DFT results

When AgS2Y (I41md) is calculated with r2SCAN with independent particles and HSE06's gap, the high-frequency dielectric constant ε_∞ in the independent-particle approximation is 6.49, the spread in the absorption edge across light polarizations is 0.31 eV, the theoretical maximum solar cell efficiency for a film 500 nm thick is 1.3 % and the α at λ = 589 nm is 0.00 per μm.
We ran r2SCAN+rVV10 with independent particles and HSE06's gap on K3NaAu2As2 (P21/m) (gap: HSE06, wavelength: 1550, thickness: 500) and found that its high-frequency dielectric constant ε_∞ in the independent-particle approximation is 8.00.
We ran r2SCAN with independent particles and HSE06's gap on Br4Hg2O5Sb4 (C2/c) and found that its high-frequency dielectric constant ε_∞ in the independent-particle approximation is 4.71, its Abbe number (ν_d) is 10.3, its spread in the absorption edge across light polarizations is 0.13 eV, its theoretical maximum solar cell efficiency for a film 500 nm thick is 2.6 % and its α at λ = 589 nm is 0.00 per μm.
We ran r2SCAN+rVV10 with independent particles and HSE06's gap on KTe2Y (R-3m) and found that its high-frequency dielectric constant ε_∞ in the independent-particle approximation is 6.02, its spread in the absorption edge across light polarizations is 0.07 eV, its theoretical maximum solar cell efficiency for a film 500 nm thick is 2.5 % and its α at λ = 589 nm is 0.00 per μm.
We ran r2SCAN with independent particles and HSE06's gap on B4N4P4Se3 (Cm) and found that its high-frequency dielectric constant ε_∞ in the independent-particle approximation is 4.24, its Abbe number (ν_d) is 15.6, its spread in the absorption edge across light polarizations is 0.26 eV, its theoretical maximum solar cell efficiency for a film 500 nm thick is 2.6 % and its α at λ = 589 nm is 0.00 per μm.
We ran r2SCAN+rVV10 with independent particles and G0W0's gap on CaGeI4La2 (P-3m1) (gap: G0W0, wavelength: 1064, thickness: 500) and found that its high-frequency dielectric constant ε_∞ in the independent-particle approximation is 7.91.
We ran r2SCAN with independent particles and r2SCAN's gap on As2Ba2OZn2 (C2/m) and found that its high-frequency dielectric constant ε_∞ in the independent-particle approximation is 8.83 and its spread in the absorption edge across light polarizations is 0.59 eV.
When cubic spinel trigermanium tetranitride is calculated with r2SCAN with independent particles and HSE06's gap, the high-frequency dielectric constant ε_∞ in the independent-particle approximation is 5.78, the Abbe number (ν_d) is 30.7, the spread in the absorption edge across light polarizations is 0.00 eV and the α at λ = 589 nm is 0.00 per μm.
When Ag6AsS6Sb (R3) is calculated with an independent-particle absorption spectrum (r2SCAN, shifted to HSE06's gap), the high-frequency dielectric constant ε_∞ in the independent-particle approximation is 7.41, the static birefringence Δn (IPA) is 0.155, the static refractive index in the independent-particle approximation is 2.72, the spread in the absorption edge across light polarizations is 0.14 eV and the calculated optical absorption edge minus bandgap is 0.71 eV.
When ordered SnTe0.5Se0.5 (R3m) is calculated with r2SCAN with independent particles and G0W0's gap, the high-frequency dielectric constant ε_∞ in the independent-particle approximation is 43.01, the spread in the absorption edge across light polarizations is 0.01 eV and the theoretical maximum solar cell efficiency for a film 500 nm thick is 0.5 %.
We ran r2SCAN with independent particles and HSE06's gap on GeMo2O8Zn2 (P63cm) and found that its high-frequency dielectric constant ε_∞ in the independent-particle approximation is 5.68, its Abbe number (ν_d) is 12.1, its spread in the absorption edge across light polarizations is 0.14 eV, its theoretical maximum solar cell efficiency for a film 500 nm thick is 3.8 % and its α at λ = 589 nm is 0.00 per μm.
We ran r2SCAN with independent particles and r2SCAN's gap on AsCa3Sb (R-3) and found that its high-frequency dielectric constant ε_∞ in the independent-particle approximation is 7.57 and its spread in the absorption edge across light polarizations is 0.28 eV.